Calculated properties

GW (G0W0 from PBE) run on trigonal S3SeSnZr (space group P3m1, no. 156) finished: computed smallest direct gap = 1.979 eV
GGA-PBEsol run on rhombohedral AlGaInO6Sc (space group R3, no. 146) (remark: doubtful) finished: hole mass (harmonic mean over directions) = 2.977 m_e